{"formula": "Pb₂Sn₂Te₃Se", "sg": "#8", "xc": "DFT-PBEsol", "E_f [eV per atom]": -0.36}
{"formula": "Ca₂GeSiN₄", "sg": "#82", "xc": "LDA+SOC", "remark": "doubtful: it includes the strain energy of another functional's geometry", "E_f [eV per atom]": -1.28}
{"formula": "TlIn3P2Bi2", "sg": "C2", "xc": "DFT-r2SCAN", "E_f [eV per atom]": -0.09}
{"formula": "AlGeTe₂", "sg": "#166", "xc": "MACE-MPA-0 (machine-learned potential)", "E_f [eV per atom]": -0.17}
{"formula": "ScTiIr₂", "sg": "#65", "xc": "DFT-r2SCAN", "E_f [eV per atom]": -1.00}
{"formula": "W₅RuN₆", "sg": "#187", "xc": "DFT-r2SCAN", "E_f [eV per atom]": -0.07}
{"formula": "W₂TiCr₃", "sg": "#38", "xc": "DFT-r2SCAN", "E_f [eV per atom]": 0.16}
{"formula": "ReAlGe", "sg": "#129", "xc": "DFT-PBEsol", "E_f [eV per atom]": -0.25}
{"formula": "FeNi3Al4", "sg": "P4/mmm", "xc": "DFT-r2SCAN", "E_f [eV per atom]": -0.55}
{"formula": "K3Lu3Se2S4", "sg": "C2/m", "xc": "DFT-PBEsol", "E_f [eV per atom]": -1.79}
{"formula": "BaIr₂Si₂", "sg": "#139", "xc": "TM", "E_f [eV per atom]": -0.81}
{"formula": "WPtAu", "sg": "#129", "xc": "vdW-DF3-opt1", "E_f [eV per atom]": -0.13}
{"formula": "Ta₂Nb₃V", "sg": "#166", "xc": "DFT-r2SCAN", "E_f [eV per atom]": 0.07}
{"formula": "TaAu", "sg": "#59", "xc": "DFT-r2SCAN", "E_f [eV per atom]": -0.12}
{"formula": "Ag₅In", "sg": "#189", "xc": "SevenNet-0 (machine-learned potential)", "E_f [eV per atom]": -0.04}
{"formula": "Mg₃HgSe₄", "sg": "#221", "xc": "MS2", "remark": "doubtful: it includes the strain energy of another functional's geometry", "E_f [eV per atom]": -1.01}
{"formula": "NaKTe", "sg": "#189", "xc": "DFT-PBEsol", "E_f [eV per atom]": -0.83}
{"formula": "Sr₃Ti₂GeO₉", "sg": "#164", "xc": "DFT-HSE06", "E_f [eV per atom]": -2.96}
{"formula": "ZrMoSe₃Te", "sg": "#156", "xc": "revTPSS", "remark": "doubtful: it includes the strain energy of another functional's geometry", "E_f [eV per atom]": -0.84}
{"formula": "TiReSSe₃", "sg": "#156", "xc": "DFT-PBEsol", "remark": "doubtful: it includes the strain energy of another functional's geometry", "E_f [eV per atom]": -0.61}
{"formula": "CuGaSn₂O₆", "sg": "#146", "xc": "vdW-DF-cx", "remark": "doubtful: it includes the strain energy of another functional's geometry", "E_f [eV per atom]": -1.49}
{"formula": "Sn2Si5Ge", "sg": "Pm", "xc": "r2SCAN+rVV10", "remark": "doubtful: it includes the strain energy of another functional's geometry", "E_f [eV per atom]": 0.13}
{"formula": "strontium gallate (SrGa₂O₄)", "sg": "#62", "xc": "DFT-HSE06", "E_f [eV per atom]": -2.19}
{"formula": "RbNaO", "sg": "#166", "xc": "DFT (LDA)", "remark": "doubtful: it includes the strain energy of another functional's geometry", "E_f [eV per atom]": -1.26}